the dissociation of adsorbed CH3CH2OH into adsorbed CH3CH2O and H on Mo(110) was studied in RPBE//rev-vdW-DF2 (remark: not checked against measurements), where its reaction energy with each species adsorbed separately equals -1.41 eV.

The etch step *RuF4 + *F → RuF5(g) (the Ru is an adatom, and takes F from the terrace) on Ru(0001) with a terrace F coverage of 8.9 nm⁻² (1.01 nm² supercell) was studied in RPBE//r2SCAN+rVV10 (remark: not checked against measurements; its electronic state is in doubt), where its E_rxn to the adsorbed product (lowest-energy configuration found) equals -0.38 eV.